First-principles data

| crystal | space group | case | functional | remark | result |
|---|---|---|---|---|---|
| step in which adsorbed H2O and adsorbed I react to give adsorbed HI and adsorbed OH on Al/Ni-terminated NiAl(110) | - | - | harmonic transition-state theory on optB88-vdW//rev-vdW-DF2 | the same calculation in rev-vdW-DF2 missed its lab check on barriers | log10 of the forward rate constant in s⁻¹ (200 °C, per site at unit coverages) 2.0; log10 of the forward rate constant in s⁻¹ (300 °C, per site at unit coverages) 3.7; log10 of the forward rate constant in s⁻¹ (400 °C, per site at unit coverages) 4.9; log10 of the backward rate constant in s⁻¹ (300 °C, per site at unit coverages) 9.8 |
| amorphous SiO2 with 4.1 OH per nm² | - | MoOCl4 adsorbed on a full inhibitor layer of trimethoxy(propyl)silane (bound by Si(nPr)(OMe)3 + H* → SiC5H13O2* + CH4O; 2.8 per nm²), 1.45 nm² cell | rev-vdW-DF2//r2SCAN+rVV10 | not checked against measurements; one patch of a glass that a learned potential made; the slab has a lower form | molecular adsorption energy (negative if bound) -0.48 eV |
| ZrCl4 adsorbed on Si(100)-(2×1), with one F on each dimer atom | - | coverage 0.85 per nm², intact | ωB97M-V//r2SCAN+rVV10 | not checked against measurements; at best metastable, as a reacted form is lower in r2SCAN+rVV10 | adsorption energy (negative if bound) -0.81 eV |
| substitutional Cl at the O site in a-InGaZnO with In:Ga:Zn = 1:3:2 | - | at an O site originally bonded to Ga at 1.82 Å, Zn at 1.99 Å, Zn at 2.00 Å, Zn at 2.02 Å, Fermi level at the conduction band minimum, against ½Cl2 and ½O2 | HISS | a learned potential made the glass; not checked against measurements; one site in one model; includes a lasting rearrangement of the glass | formation energy (charge -1) 3.06 eV |
| substrate-free Hf0.5Zr0.5O2 film with a thickness of 12 cation layers, cut parallel to the (101) plane of the polar Pca21 crystal | - | polar axis c, Hf and Zr in alternate planes, with 3 H2O taken up on each face and 1 × (H⁺ taken off on the positive face and H⁺ added on the negative face) per 37 Å² cell | r2SCAN+rVV10 | not checked against measurements | mean Bader charge of H2O bound to no cations (at the polarization's negative face) -0.02 e; mean bond length of H2O bound to 1 cation (at the polarization's negative face) 2.31 Å; mean Bader charge of H2O bound to 1 cation (at the polarization's negative face) 0.04 e |
| reaction MoCl2Br3(g) + e⁻ → MoCl2Br2⁻(g) + Br(g) | - | - | r2SCAN-D4//ωB97X-D3(BJ) | not checked against measurements | thermochemical threshold energy at 0 K -1.16 eV |
| β-Si3N4(0001) with 6.0 NH2 and 6.0 NH per nm² | - | band of the scissor of NH2 bonded to Mo (one mode per cell) at the reacting site after the step N-MoF5* + NH3 → N-MoF4(NH2)* + HF (earlier: MoF6 binds at N-H and loses F as HF; one surface proton had also moved), 1.5 nm² cell | r2SCAN+rVV10 | not checked against measurements; the product may have lower forms | infrared intensity (per cell, field normal to the surface) 11 km/mol |
| aluminum nitride | P63mc, no. 186 | lattice Al atom given an initial recoil energy, wurtzite structure, bonded to 4 N, 192-atom cell at 0 K, kicked along [0.91 -0.22 -0.69 -1], 48° from pointing at a bonded neighbour, on a line that passes 0.9 Å from the N atom 4.3 Å ahead, one trajectory after a recoil of 42.8 eV | PBEsol on r2SCAN geometries | not checked against measurements | energy stored in the relaxed damage 10.88 eV |